Relaxed structures from a DFT study of an O vacancy near the interface of Al2O3 on Ge(001)

They can include metastable forms and reference structures, such as a clean host or a free molecule. Learned potentials proposed many of the starting structures, and made any amorphous part.

A periodic cell (Al52Ge96H4O89, charge -2), relaxed in r2SCAN:
241
Lattice="11.3521 0 0 0 11.3521 0 0.9681 0.4424 29.8057" pbc="T T T"
O 8.298 8.726 0.003
Ge 2.282 2.079 0.364
Ge 4.943 10.518 0.469
Ge 7.425 1.362 0.715
Ge 4.863 4.805 0.664
Ge 10.49 4.653 0.826
Ge 6.728 6.649 0.756
Ge 9.658 9.56 0.767
Ge 0.907 6.378 0.942
Ge 3.176 0.251 1.866
Ge 0.318 2.783 1.868
Ge 5.935 2.923 1.918
Ge 5.81 8.63 1.882
Ge 2.979 5.646 2.05
Ge 8.673 5.718 2.046
Ge 11.415 8.397 2.062
Ge 8.716 11.305 2.185
Ge 1.661 10.017 3.219
Ge 4.526 1.522 3.433
Ge 10.21 1.477 3.392
Ge 4.359 7.241 3.369
Ge 1.643 4.155 3.471
Ge 7.295 4.291 3.454
Ge 7.24 9.889 3.489
Ge 10.012 7.133 3.574
Ge 8.741 2.865 4.836
Ge 0.204 5.672 4.823
Ge 5.852 5.792 4.781
Ge 2.971 8.621 4.808
Ge 0.282 11.402 4.775
Ge 5.895 11.413 4.846
Ge 3.103 2.864 4.91
Ge 8.674 8.578 4.968
Ge 1.598 7.151 6.237
Ge 4.444 10.01 6.235
Ge 1.666 1.444 6.285
Ge 7.331 1.458 6.276
Ge 10.156 4.292 6.264
Ge 4.492 4.359 6.258
Ge 7.264 7.135 6.314
Ge 10.182 10.026 6.25
Ge 5.918 2.926 7.665
Ge 11.589 2.898 7.675
Ge 8.751 5.73 7.679
Ge 3.061 5.766 7.663
Ge 5.871 8.613 7.677
Ge 11.562 8.578 7.674
Ge 3.088 11.407 7.705
Ge 8.781 11.434 7.695
Ge 4.51 1.502 9.11
Ge 10.189 1.506 9.117
Ge 1.656 4.339 9.098
Ge 7.357 4.316 9.094
Ge 4.473 7.194 9.085
Ge 10.154 7.164 9.121
Ge 1.651 9.995 9.079
Ge 7.333 10.017 9.101
Ge 5.948 5.788 10.449
Ge 3.056 2.899 10.52
Ge 8.774 2.923 10.532
Ge 11.616 5.773 10.546
Ge 3.061 8.602 10.499
Ge 8.746 8.604 10.535
Ge 5.972 11.479 10.544
Ge 11.641 11.45 10.495
Ge 4.529 4.365 11.817
Ge 7.315 7.177 11.95
Ge 4.478 10.044 11.873
Ge 10.209 10.069 11.884
Ge 1.657 1.485 12.007
Ge 7.413 1.53 12.016
Ge 10.219 4.312 11.951
Ge 1.676 7.236 11.979
Ge 5.924 3.035 13.3
Ge 3.168 5.761 13.266
Ge 8.808 5.763 13.319
Ge 5.854 8.647 13.302
Ge 11.622 8.745 13.363
Ge 3.127 11.415 13.397
Ge 8.941 11.48 13.407
Ge 11.543 2.849 13.459
Ge 1.792 4.303 14.65
Ge 7.346 10.071 14.602
Ge 4.654 1.483 14.716
Ge 10.187 7.287 14.683
Ge 7.428 4.331 14.773
Ge 4.478 7.192 14.77
Ge 1.646 10.143 14.937
Ge 10.135 1.592 15.136
Ge 11.761 5.877 15.852
Ge 6.465 0.498 15.968
Ge 6.278 6.08 16.029
Ge 8.564 8.565 16.028
Ge 3.129 2.794 16.097
Ge 2.802 8.362 16.173
Ge 7.982 2.481 16.326
Ge 0.597 0.448 16.583
O 7.515 7.222 16.69
O 1.492 7.074 16.832
H 11.05 5.185 17.027
O 1.812 1.911 17.103
O 6.444 3.244 17.338
H 5.931 11.458 17.326
O 9.124 9.489 17.375
O 3.617 9.077 17.508
O 3.614 3.57 17.638
O 5.764 5.909 17.759
O 8.781 2.392 18.005
O 11.743 11.026 18.111
O 6.475 9.128 18.227
Al 5.284 4.252 18.394
Al 1.914 3.179 18.579
Al 1.054 6.809 18.606
Al 6.588 7.358 18.664
O 1.754 5.141 18.833
Al 4.786 9.159 18.767
Al 7.139 2.5 18.922
O 11.483 3.106 18.957
Al 8.396 9.37 18.991
O 5.862 1.354 19.071
O 1.337 8.374 19.206
O 10.821 6.252 19.341
O 8.177 7.586 19.434
Al 11.759 9.822 19.425
Al 9.942 2.257 19.512
O 6.674 4.016 19.706
O 5.082 7.712 19.72
O 4.412 4.768 19.845
O 10.119 9.177 19.841
O 4.502 10.474 19.918
Al 11.289 4.622 20.025
O 7.762 10.707 19.969
Al 6.081 11.382 20.089
O 2.533 3.042 20.24
O 8.195 1.971 20.29
Al 9.869 7.459 20.349
Al 2.77 4.983 20.364
O 10.315 0.745 20.543
O 9.857 3.791 20.662
O 1.411 10.741 20.739
Al 5.694 4.44 21.126
Al 3.17 10.524 21.147
O 3.047 6.598 21.174
Al 8.498 0.396 21.327
O 1.125 5.001 21.294
Al 4.597 7.566 21.503
Al 8.503 3.171 21.577
Al 11.638 0.479 21.68
O 5.745 6.117 21.712
O 6.453 0.481 21.783
O 8.905 6.938 21.818
O 11.279 7.42 21.771
Al 2.732 2.399 21.876
O 3.544 0.737 21.985
Al 1.488 6.62 22.004
O 6.413 8.506 22.038
O 4.701 3.249 22.055
O 3.622 9.113 22.103
Al 7.193 6.949 22.232
O 7.356 4.235 22.324
O 1.012 1.917 22.373
O 8.888 1.734 22.551
O 8.581 10.404 22.634
Al 5.105 0.793 22.892
Al 10.136 7.108 23.091
Al 6.921 9.828 23.051
O 11.297 10.962 23.2
O 2.637 3.307 23.478
O 5.354 10.541 23.6
O 1.823 6.599 23.657
Al 4.355 3.481 23.767
O 7.502 6.435 23.913
Al 4.092 9.258 23.946
O 4.541 7.561 23.951
Al 9.803 10.284 23.999
Al 0.977 2.721 24.128
Al 7.178 4.611 24.071
O 10.03 8.478 24.185
O 4.856 1.853 24.311
Al 8.91 1.856 24.265
O 10.457 5.796 24.288
O 10.329 2.913 24.463
O 5.36 4.79 24.461
O 7.395 2.766 24.563
O 2.597 10.081 24.649
Al 1.075 10.996 24.617
O 7.29 9.122 24.72
Al 0.85 5.928 24.825
O 8.996 11.598 24.997
O 1.403 1.299 25.152
Al 4.864 6.425 25.194
O 0.948 4.229 25.267
Al 7.711 7.47 25.332
Al 9.988 4.409 25.436
O 11.206 10.123 25.594
O 8.182 4.722 25.672
O 4.818 9.54 25.884
Al 5.147 1.461 26.03
Al 10.7 8.292 25.978
O 12.084 7.117 26.128
Al 6.464 10.009 26.062
O 6.568 0.432 26.206
Al 7.338 3.256 26.293
O 6.271 6.926 26.275
O 9.05 7.623 26.43
Al 3.222 10.155 26.37
O 3.773 5.888 26.498
O 3.77 0.569 26.594
O 5.606 3.105 26.755
Al 8.383 11.694 26.767
O 2.929 3.173 26.895
Al 2.215 1.494 27.02
O 8.459 2.17 26.992
Al 1.008 3.902 27.08
O 10.461 4.047 27.084
O 2.854 8.568 27.166
Al 4.219 4.302 27.325
Al 2.146 6.829 27.325
O 7.857 9.942 27.256
O 1.687 10.955 27.287
O 9.988 0.444 27.55
Al 11.241 10.588 27.464
O 11.979 2.229 27.579
O 10.65 8.94 27.665
Al 10.154 2.312 27.808
O 1.65 5.255 27.886
Al 6.117 6.852 28.046
Al 8.904 8.642 28.064
O 5.463 5.191 28.569
O 7.769 7.283 28.716
Al 3.568 8.557 28.808
O 2.617 1.318 28.945
O 5.162 7.987 28.868
H 5.464 10.517 28.891
O 2.383 7.297 29.116
Al 2.023 11.059 29.099
H 10.978 4.958 29.202
O 11.663 10.801 29.33
O 9.555 2.564 29.469
O 7.227 0.718 29.685
O 3.135 9.945 29.718

A periodic cell (Al52Ge96H4O89, charge -2), relaxed in r2SCAN:
241
Lattice="11.3521 0 0 0 11.3521 0 0.9681 0.4424 29.8057" pbc="T T T"
O 8.523 8.771 0.105
Ge 3.844 3.81 0.153
Ge 4.996 10.518 0.492
Ge 7.421 1.455 0.718
Ge 2.189 1.902 0.675
Ge 10.606 4.774 0.733
Ge 1.071 6.466 0.786
Ge 7.472 7.423 0.811
Ge 9.891 9.73 0.889
Ge 5.761 2.981 1.719
Ge 0.271 2.889 1.923
Ge 3.012 5.484 1.874
Ge 3.262 0.152 1.99
Ge 5.808 8.705 1.997
Ge 8.819 5.767 2.058
Ge 0.209 8.396 2.063
Ge 8.714 0.051 2.208
Ge 7.229 4.329 3.272
Ge 4.386 7.096 3.25
Ge 1.717 9.989 3.282
Ge 10.224 1.513 3.421
Ge 4.609 1.558 3.443
Ge 1.65 4.241 3.483
Ge 7.291 9.95 3.545
Ge 10.131 7.163 3.598
Ge 5.886 5.78 4.74
Ge 0.319 0.071 4.783
Ge 8.698 2.925 4.753
Ge 3.043 8.532 4.755
Ge 5.927 0.094 4.891
Ge 3.115 2.885 4.871
Ge 0.237 5.687 4.883
Ge 8.729 8.59 4.964
Ge 10.122 4.306 6.245
Ge 4.513 4.362 6.234
Ge 4.465 9.98 6.206
Ge 1.696 1.47 6.277
Ge 7.359 1.512 6.276
Ge 7.286 7.141 6.28
Ge 1.647 7.158 6.257
Ge 10.212 10.046 6.254
Ge 11.577 2.907 7.65
Ge 5.924 2.943 7.668
Ge 8.744 5.739 7.676
Ge 3.094 5.763 7.667
Ge 5.894 8.61 7.661
Ge 11.592 8.594 7.673
Ge 3.099 11.393 7.677
Ge 8.8 11.462 7.686
Ge 4.515 1.496 9.091
Ge 10.199 1.521 9.12
Ge 1.656 4.342 9.079
Ge 7.353 4.334 9.101
Ge 4.492 7.199 9.084
Ge 10.161 7.175 9.105
Ge 1.661 10.012 9.084
Ge 7.343 10.03 9.081
Ge 3.048 2.89 10.503
Ge 8.77 2.932 10.531
Ge 5.946 5.794 10.464
Ge 11.614 5.775 10.531
Ge 3.067 8.607 10.493
Ge 8.748 8.613 10.523
Ge 5.974 11.48 10.533
Ge 11.639 11.459 10.5
Ge 4.517 4.361 11.811
Ge 10.217 4.319 11.948
Ge 4.478 10.05 11.868
Ge 10.191 10.083 11.884
Ge 1.652 1.492 12.009
Ge 7.402 1.536 12.012
Ge 1.665 7.242 11.966
Ge 7.314 7.186 11.951
Ge 5.906 3.028 13.303
Ge 3.146 5.757 13.252
Ge 8.8 5.763 13.322
Ge 5.844 8.652 13.303
Ge 11.6 8.747 13.351
Ge 3.118 11.413 13.393
Ge 8.921 11.494 13.417
Ge 11.526 2.849 13.461
Ge 1.774 4.305 14.646
Ge 7.322 10.081 14.611
Ge 4.628 1.483 14.727
Ge 10.168 7.292 14.687
Ge 7.421 4.319 14.775
Ge 4.448 7.192 14.752
Ge 1.616 10.149 14.921
Ge 10.099 1.616 15.152
Ge 11.744 5.879 15.847
Ge 6.429 0.494 15.989
Ge 6.246 6.067 15.998
Ge 8.544 8.579 16.032
Ge 3.096 2.797 16.106
Ge 2.765 8.363 16.154
Ge 7.916 2.479 16.38
Ge 0.557 0.453 16.571
O 7.459 7.242 16.681
O 1.473 7.07 16.832
H 11.028 5.188 17.02
O 1.762 1.922 17.099
O 6.379 3.166 17.373
O 9.102 9.507 17.376
H 5.91 11.522 17.377
O 3.596 9.127 17.454
O 3.579 3.566 17.643
O 5.757 5.877 17.727
O 8.709 2.349 18.062
O 11.709 11.015 18.089
O 6.479 9.17 18.199
Al 5.247 4.247 18.406
Al 1.846 3.18 18.58
Al 1.002 6.788 18.606
Al 6.592 7.368 18.571
Al 4.783 9.199 18.693
O 1.703 5.123 18.821
Al 7.066 2.452 18.99
O 11.414 3.096 18.981
Al 8.36 9.388 18.994
O 5.798 1.308 19.204
O 1.287 8.363 19.19
O 10.764 6.237 19.343
O 8.146 7.595 19.394
Al 11.707 9.812 19.402
Al 9.873 2.249 19.552
O 5.055 7.713 19.597
O 6.612 3.996 19.712
O 4.372 4.801 19.834
O 10.074 9.184 19.837
O 4.463 10.444 19.904
O 7.727 10.686 20.041
Al 11.211 4.609 20.05
O 2.492 3.036 20.228
Al 6.042 11.326 20.208
Al 9.803 7.461 20.35
O 8.115 1.933 20.366
Al 2.724 4.958 20.353
O 10.273 0.72 20.548
O 9.782 3.769 20.692
O 1.361 10.741 20.701
Al 5.659 4.458 21.149
O 2.974 6.603 21.119
Al 3.107 10.535 21.076
O 1.074 4.997 21.294
Al 4.546 7.54 21.311
Al 8.543 0.349 21.374
Al 8.434 3.149 21.648
Al 11.611 0.474 21.679
O 5.678 6.163 21.683
O 11.189 7.411 21.74
O 8.806 7.004 21.821
Al 2.722 2.421 21.879
O 3.474 0.699 22.005
O 4.581 3.318 22.04
Al 1.412 6.636 21.964
O 3.52 9.056 21.982
O 6.304 11.59 21.97
O 6.295 8.548 22.099
O 0.974 1.923 22.339
O 7.276 4.259 22.324
Al 7.101 6.99 22.293
O 8.89 1.698 22.579
O 8.522 10.388 22.704
Al 4.947 0.67 23.047
Al 10.053 7.134 23.088
Al 6.79 9.896 23.128
O 11.28 10.919 23.18
O 2.584 3.299 23.485
O 1.725 6.728 23.624
Al 3.863 9.149 23.736
Al 4.312 3.509 23.785
O 5.136 10.437 23.835
O 7.448 6.464 23.946
Al 9.761 10.315 24.042
Al 0.911 2.723 24.091
Al 7.147 4.521 24.16
O 4.487 7.642 24.199
O 10.009 8.497 24.203
O 4.82 1.88 24.307
Al 8.83 1.905 24.303
O 10.406 5.81 24.255
O 7.355 2.778 24.528
O 10.31 2.916 24.464
O 5.329 4.82 24.455
Al 1.068 10.942 24.584
O 2.61 10.045 24.664
Al 12.142 5.947 24.771
O 7.177 9.201 24.843
O 9.006 11.654 25.047
O 1.339 1.255 25.079
O 0.901 4.26 25.214
Al 4.957 6.427 25.297
Al 7.697 7.529 25.338
Al 9.949 4.41 25.436
O 11.215 10.124 25.604
O 8.194 4.743 25.687
Al 5.197 1.574 26.044
Al 10.744 8.3 25.989
O 6.566 0.469 26.238
O 12.035 7.003 26.188
O 6.352 6.967 26.349
Al 6.474 10.047 26.31
O 9.059 7.711 26.434
Al 3.302 10.146 26.408
O 3.777 0.592 26.46
O 3.796 5.877 26.497
O 2.803 3.071 26.584
Al 8.359 0.494 26.796
Al 2.171 1.435 26.802
O 5.466 3.186 26.824
O 2.87 8.452 26.917
Al 7.271 3.736 26.963
Al 1.025 3.843 27.002
O 4.95 9.608 26.987
O 8.382 2.314 27.131
O 10.516 4.071 27.088
Al 3.834 4.268 27.295
Al 2.231 6.779 27.258
O 1.738 10.968 27.258
O 7.953 10.07 27.353
Al 11.276 10.661 27.472
O 9.997 0.507 27.567
O 11.997 2.187 27.557
O 10.718 8.994 27.684
Al 10.158 2.354 27.84
O 1.965 5.054 27.858
Al 8.983 8.747 27.972
Al 6.561 6.616 28.13
O 6.973 4.939 28.204
Al 3.976 8.509 28.408
O 5.258 7.441 28.905
O 8.007 7.514 28.883
H 5.585 10.455 28.93
O 2.735 1.35 29.036
O 2.513 7.352 28.962
Al 2.215 11.035 29.038
H 11.003 4.979 29.152
O 11.816 10.834 29.341
O 3.369 9.853 29.401
O 9.669 2.565 29.544
O 7.298 0.7 29.733

A periodic cell (Al52Ge96H4O89), relaxed in r2SCAN:
241
Lattice="11.3521 0 0 0 11.3521 0 0.9681 0.4424 29.8057" pbc="T T T"
O 8.428 8.604 0.044
Ge 1.759 2.534 0.06
O 1.949 0.643 0.402
Ge 5.038 10.477 0.354
Ge 3.942 3.875 0.546
Ge 7.441 1.425 0.654
Ge 10.537 4.819 0.816
Ge 1.007 6.49 0.835
Ge 7.322 7.312 0.799
Ge 9.788 9.609 0.874
Ge 3.176 11.346 1.734
Ge 5.924 3.004 1.799
Ge 0.304 3.029 2.025
Ge 2.994 5.666 1.983
Ge 5.778 8.744 1.983
Ge 8.748 5.793 2.108
Ge 0.124 8.376 2.115
Ge 8.704 11.382 2.156
Ge 4.411 1.606 3.255
Ge 4.374 7.213 3.33
Ge 1.644 9.996 3.264
Ge 10.222 1.521 3.376
Ge 7.258 4.348 3.381
Ge 7.243 10.003 3.529
Ge 1.627 4.379 3.565
Ge 10.043 7.193 3.653
Ge 0.289 0.101 4.777
Ge 5.797 0.161 4.78
Ge 8.729 2.928 4.783
Ge 5.861 5.824 4.773
Ge 3.006 8.618 4.799
Ge 3.073 2.939 4.855
Ge 0.184 5.774 4.952
Ge 8.662 8.656 4.985
Ge 7.285 1.533 6.218
Ge 4.485 4.392 6.237
Ge 4.438 10.053 6.213
Ge 1.672 1.505 6.264
Ge 10.118 4.323 6.28
Ge 1.609 7.232 6.295
Ge 7.258 7.179 6.305
Ge 10.178 10.087 6.257
Ge 8.738 0.144 7.657
Ge 11.572 2.93 7.666
Ge 5.905 2.975 7.659
Ge 3.06 5.798 7.665
Ge 8.725 5.768 7.686
Ge 5.861 8.655 7.663
Ge 11.555 8.654 7.701
Ge 3.073 11.447 7.685
Ge 4.497 1.535 9.094
Ge 10.157 1.546 9.1
Ge 1.64 4.371 9.089
Ge 7.331 4.361 9.101
Ge 4.463 7.233 9.079
Ge 10.14 7.204 9.114
Ge 1.637 10.061 9.093
Ge 7.32 10.058 9.082
Ge 5.953 0.155 10.531
Ge 3.036 2.924 10.51
Ge 8.749 2.956 10.525
Ge 5.922 5.825 10.455
Ge 11.596 5.802 10.534
Ge 3.041 8.637 10.49
Ge 8.726 8.639 10.525
Ge 11.603 11.495 10.495
Ge 4.505 4.388 11.812
Ge 10.2 4.336 11.941
Ge 7.295 7.207 11.947
Ge 4.462 10.071 11.864
Ge 10.177 10.103 11.882
Ge 1.629 1.517 12.002
Ge 7.389 1.552 12.007
Ge 1.652 7.264 11.965
Ge 5.898 3.047 13.293
Ge 3.133 5.776 13.251
Ge 8.783 5.777 13.31
Ge 5.829 8.669 13.299
Ge 11.589 8.765 13.346
Ge 3.1 11.433 13.383
Ge 8.902 11.504 13.414
Ge 11.511 2.87 13.459
Ge 1.764 4.317 14.643
Ge 7.312 10.084 14.614
Ge 4.624 1.495 14.709
Ge 4.448 7.2 14.748
Ge 10.161 7.298 14.666
Ge 7.42 4.318 14.766
Ge 1.618 10.152 14.916
Ge 10.101 1.611 15.144
Ge 11.733 5.889 15.837
Ge 6.421 0.505 15.98
Ge 6.246 6.062 15.986
Ge 8.544 8.569 16.017
Ge 3.096 2.803 16.09
Ge 2.768 8.363 16.149
Ge 7.936 2.471 16.364
Ge 0.564 0.448 16.563
O 7.471 7.223 16.679
O 1.468 7.073 16.824
H 11.015 5.21 17.017
O 1.772 1.915 17.088
O 6.396 3.159 17.373
O 9.127 9.474 17.367
H 5.885 11.521 17.359
O 3.594 9.105 17.466
O 3.584 3.559 17.636
O 5.761 5.862 17.718
O 8.727 2.343 18.056
O 11.715 11.012 18.087
O 6.498 9.147 18.185
Al 5.26 4.232 18.389
Al 1.867 3.161 18.566
Al 1.002 6.778 18.59
Al 6.619 7.343 18.55
Al 4.803 9.168 18.679
O 1.704 5.112 18.823
Al 7.083 2.448 18.978
O 11.439 3.078 18.978
Al 8.372 9.367 18.972
O 5.798 1.329 19.223
O 1.295 8.34 19.202
O 10.773 6.223 19.354
O 8.158 7.577 19.409
Al 11.718 9.794 19.381
Al 9.899 2.234 19.528
O 5.088 7.688 19.594
O 6.644 3.994 19.716
O 4.388 4.773 19.833
O 10.083 9.174 19.837
O 4.487 10.417 19.893
Al 11.241 4.595 20.042
O 7.737 10.679 19.998
O 2.511 3.027 20.225
Al 6.054 11.314 20.172
Al 2.736 4.952 20.337
Al 9.811 7.452 20.343
O 8.138 1.915 20.353
O 10.29 0.704 20.549
O 9.819 3.743 20.699
O 1.389 10.722 20.688
Al 5.661 4.431 21.126
O 3.006 6.595 21.102
Al 3.133 10.508 21.06
Al 8.544 0.329 21.324
O 1.096 4.995 21.301
Al 4.577 7.52 21.298
Al 11.647 0.452 21.648
Al 8.468 3.118 21.628
O 5.695 6.122 21.706
O 11.217 7.422 21.738
Al 2.771 2.396 21.857
Al 1.445 6.649 21.936
O 8.828 6.995 21.853
O 6.345 11.561 21.941
O 3.509 0.674 22
O 3.547 9.046 21.997
O 4.624 3.277 22.053
O 6.296 8.51 22.085
O 1.014 1.893 22.328
O 7.318 4.216 22.339
Al 7.117 6.97 22.287
O 8.884 1.652 22.578
O 8.528 10.323 22.635
Al 4.996 0.648 23.013
Al 10.104 7.127 23.08
Al 6.806 9.849 23.101
O 11.33 10.884 23.171
O 2.624 3.261 23.488
O 1.781 6.745 23.599
Al 3.913 9.154 23.743
Al 4.346 3.457 23.799
O 5.2 10.427 23.829
Al 9.784 10.242 23.889
Al 0.945 2.716 24.031
O 7.422 6.426 23.968
Al 7.179 4.572 24.098
O 10.463 5.797 24.234
O 4.539 7.65 24.22
O 10.076 8.494 24.211
O 4.905 1.838 24.308
Al 8.966 1.814 24.293
O 10.391 2.89 24.41
O 7.468 2.748 24.546
O 5.353 4.766 24.497
Al 1.113 10.914 24.57
Al 0.858 5.95 24.737
O 2.695 10.099 24.686
O 7.189 9.084 24.837
O 9.153 11.525 24.981
O 1.377 1.255 25.061
O 0.938 4.258 25.209
Al 4.914 6.383 25.278
Al 10.062 4.393 25.396
Al 7.659 7.423 25.41
O 8.271 4.693 25.666
O 11.443 10.036 25.697
Al 5.317 1.48 26.037
Al 10.756 8.29 25.977
O 12.04 7.009 26.147
O 6.709 11.726 26.15
Al 7.459 3.199 26.294
Al 6.508 9.977 26.267
O 3.651 6.038 26.439
O 6.303 6.797 26.448
O 9.076 7.594 26.427
Al 3.337 10.217 26.434
O 3.837 0.655 26.505
O 2.929 3.179 26.642
Al 2.236 1.51 26.659
Al 8.539 11.631 26.728
O 8.683 2.106 26.833
O 5.835 2.96 26.814
O 4.952 9.612 26.903
Al 1.053 3.886 27.009
O 2.744 8.624 27.038
O 10.577 4.002 27.059
Al 2.144 6.92 27.245
O 7.996 9.936 27.329
O 1.848 11.137 27.433
Al 3.649 4.567 27.476
Al 11.406 10.53 27.514
O 12.158 2.208 27.623
O 10.143 11.74 27.569
O 10.706 8.898 27.695
Al 10.275 2.252 27.784
O 1.912 5.165 27.862
Al 8.969 8.569 27.986
Al 6.128 6.679 28.241
Al 3.789 8.602 28.547
O 5.115 5.082 28.591
H 5.652 10.401 28.791
O 7.838 7.271 28.868
O 2.448 7.38 28.997
O 5.189 7.788 29.092
H 11.003 4.969 29.218
Al 2.179 11.096 29.236
O 9.606 2.558 29.401
O 11.805 10.729 29.385
O 7.279 0.74 29.635
O 3.34 9.922 29.57

A periodic cell (Al52Ge96H4O89), relaxed in r2SCAN:
241
Lattice="11.3521 0 0 0 11.3521 0 0.9681 0.4424 29.8057" pbc="T T T"
O 8.502 8.677 0.074
Ge 2.308 2.028 0.498
Ge 4.251 3.949 0.472
Ge 5.033 10.491 0.474
Ge 7.456 1.373 0.767
Ge 10.657 4.78 0.826
Ge 1.108 6.482 0.814
Ge 7.444 7.358 0.819
Ge 9.882 9.635 0.87
Ge 3.31 0.218 1.882
Ge 0.423 2.924 1.932
Ge 3.094 5.616 1.931
Ge 5.967 2.915 1.951
Ge 5.853 8.72 2.015
Ge 8.851 5.778 2.104
Ge 0.247 8.402 2.081
Ge 8.8 11.35 2.209
Ge 1.768 10.043 3.238
Ge 4.463 7.161 3.323
Ge 10.328 1.499 3.386
Ge 7.354 4.343 3.397
Ge 4.621 1.517 3.483
Ge 1.764 4.27 3.504
Ge 10.184 7.172 3.626
Ge 7.349 9.946 3.562
Ge 0.382 0.073 4.79
Ge 8.829 2.913 4.788
Ge 5.943 5.796 4.792
Ge 3.091 8.601 4.767
Ge 5.977 0.081 4.912
Ge 3.18 2.892 4.91
Ge 0.311 5.699 4.894
Ge 8.782 8.594 4.99
Ge 4.521 9.994 6.243
Ge 1.745 1.475 6.293
Ge 7.425 1.513 6.273
Ge 10.219 4.309 6.273
Ge 4.573 4.371 6.268
Ge 1.704 7.192 6.257
Ge 7.346 7.152 6.316
Ge 10.267 10.056 6.266
Ge 0.292 2.906 7.682
Ge 5.993 2.945 7.678
Ge 8.809 5.738 7.687
Ge 3.141 5.782 7.673
Ge 0.288 8.603 7.685
Ge 5.941 8.612 7.689
Ge 3.151 11.408 7.698
Ge 8.848 11.462 7.696
Ge 4.571 1.507 9.102
Ge 10.241 1.523 9.13
Ge 7.412 4.337 9.111
Ge 1.71 4.355 9.094
Ge 4.537 7.203 9.102
Ge 10.211 7.181 9.116
Ge 1.707 10.019 9.092
Ge 7.389 10.036 9.095
Ge 3.101 2.9 10.51
Ge 8.812 2.929 10.541
Ge 5.991 5.792 10.467
Ge 11.655 5.778 10.54
Ge 3.105 8.609 10.502
Ge 8.789 8.613 10.531
Ge 6.016 11.482 10.544
Ge 11.678 11.458 10.505
Ge 4.563 4.365 11.82
Ge 4.513 10.053 11.872
Ge 10.227 10.086 11.887
Ge 1.689 1.495 12.005
Ge 7.438 1.536 12.02
Ge 10.254 4.319 11.952
Ge 1.699 7.245 11.971
Ge 7.35 7.186 11.955
Ge 3.179 5.757 13.25
Ge 5.936 3.022 13.311
Ge 8.83 5.757 13.323
Ge 5.875 8.65 13.302
Ge 11.625 8.744 13.351
Ge 3.145 11.413 13.392
Ge 8.952 11.492 13.42
Ge 11.556 2.844 13.458
Ge 1.802 4.302 14.634
Ge 7.351 10.078 14.609
Ge 4.649 1.479 14.73
Ge 4.471 7.196 14.748
Ge 10.189 7.289 14.683
Ge 7.446 4.317 14.777
Ge 1.635 10.148 14.912
Ge 10.117 1.618 15.149
Ge 11.766 5.872 15.828
Ge 6.45 0.488 15.987
Ge 6.256 6.058 15.989
Ge 8.56 8.566 16.029
Ge 3.105 2.789 16.099
Ge 2.778 8.362 16.143
Ge 7.924 2.476 16.379
Ge 0.561 0.443 16.557
O 7.462 7.237 16.686
O 1.489 7.065 16.82
H 11.049 5.18 17.001
O 1.761 1.916 17.087
O 6.375 3.159 17.376
O 9.109 9.49 17.379
H 5.936 11.507 17.375
O 3.585 9.134 17.455
O 3.57 3.56 17.641
O 5.755 5.864 17.717
O 8.696 2.337 18.073
O 11.696 11.015 18.081
O 6.48 9.169 18.196
Al 5.234 4.237 18.389
Al 6.59 7.359 18.542
Al 1.831 3.161 18.559
Al 0.984 6.784 18.577
Al 4.782 9.197 18.678
O 1.67 5.109 18.81
Al 7.047 2.448 18.988
O 11.399 3.081 18.974
Al 8.338 9.39 18.981
O 5.767 1.325 19.224
O 1.264 8.35 19.187
O 10.742 6.233 19.323
O 8.126 7.591 19.401
Al 11.686 9.801 19.378
Al 9.862 2.244 19.537
O 5.046 7.7 19.57
O 6.597 3.991 19.723
O 4.346 4.78 19.824
O 10.052 9.184 19.838
O 4.46 10.436 19.899
Al 11.197 4.605 20.019
O 7.713 10.695 20.026
O 2.465 3.026 20.22
Al 6.03 11.325 20.196
Al 2.694 4.947 20.328
Al 9.774 7.454 20.314
O 8.092 1.924 20.38
O 10.255 0.72 20.551
O 9.762 3.774 20.681
O 1.349 10.74 20.683
Al 3.093 10.532 21.049
Al 5.604 4.441 21.128
O 2.955 6.593 21.087
O 1.048 4.992 21.283
Al 4.519 7.528 21.268
Al 8.528 0.356 21.354
Al 8.418 3.15 21.628
Al 11.608 0.464 21.654
O 5.648 6.146 21.68
O 11.175 7.42 21.706
O 8.78 6.977 21.823
Al 2.708 2.417 21.861
Al 1.396 6.64 21.919
O 3.459 0.695 22.003
O 3.489 9.046 21.953
O 6.301 11.582 21.967
O 4.532 3.31 22.063
O 6.265 8.554 22.053
O 7.219 4.208 22.334
Al 7.064 7.009 22.254
O 0.962 1.907 22.351
O 8.918 1.721 22.596
O 8.492 10.369 22.666
Al 4.941 0.657 23.033
Al 10.055 7.143 23.034
Al 6.755 9.883 23.098
O 11.279 10.91 23.169
O 2.536 3.305 23.501
O 1.708 6.722 23.585
Al 3.838 9.158 23.696
Al 4.268 3.437 23.817
O 5.114 10.425 23.817
O 7.315 6.458 23.933
Al 9.755 10.268 23.933
Al 0.908 2.699 24.079
Al 7.026 4.59 24.082
O 10.42 5.803 24.205
O 4.497 7.671 24.175
O 9.989 8.483 24.164
O 4.873 1.85 24.314
Al 8.975 1.888 24.315
O 10.389 3.044 24.499
O 5.227 4.784 24.512
O 7.469 2.793 24.555
O 2.584 10.06 24.629
Al 1.035 10.942 24.594
Al 12.14 5.984 24.758
O 7.106 9.122 24.825
O 9.092 11.589 24.981
O 1.293 1.273 25.1
Al 9.747 4.569 25.347
Al 4.859 6.44 25.279
O 1.167 4.367 25.443
Al 7.553 7.455 25.383
O 8.011 4.8 25.645
O 11.238 10.053 25.615
Al 10.641 8.287 25.929
Al 5.146 1.542 26.107
O 11.957 7.063 26.134
O 6.586 11.735 26.158
Al 7.393 3.226 26.327
O 3.428 6.116 26.256
Al 6.393 9.986 26.263
O 3.224 2.932 26.379
O 8.979 7.63 26.384
Al 3.246 10.193 26.354
O 3.75 0.541 26.48
Al 2.792 4.534 26.483
O 6.213 6.866 26.458
Al 8.389 11.639 26.683
Al 2.184 1.535 26.779
O 8.674 2.138 26.815
O 5.854 2.896 26.915
O 4.853 9.543 26.907
O 10.183 4.535 27.011
O 2.634 8.664 27.026
Al 11.795 4.146 27.218
O 1.646 11.113 27.242
Al 2.048 7.005 27.257
O 7.898 9.944 27.306
O 11.846 2.418 27.475
Al 11.297 10.494 27.466
O 9.979 11.634 27.607
O 10.658 8.864 27.663
O 1.752 5.133 27.792
Al 10.123 2.035 27.88
Al 8.92 8.621 27.958
Al 6.27 6.735 28.302
Al 3.836 8.686 28.455
O 2.611 1.522 28.904
O 6.05 5.106 28.909
O 7.914 7.399 28.888
H 5.638 10.412 28.916
O 2.477 7.376 28.965
Al 2.141 11.176 28.999
O 5.159 7.775 29.052
H 11.018 4.942 29.261
O 11.788 10.774 29.321
O 3.298 10.034 29.442
O 9.582 2.518 29.459
O 7.326 0.686 29.729
